Calculated properties

ZnMn2O4 (I41/amd), transition: Néel / r²SCAN+U fit to orders / Weiss constant from a fit to ordered spin states -186 K; vs measured: Curie-Weiss temperature = -537 K (spinel)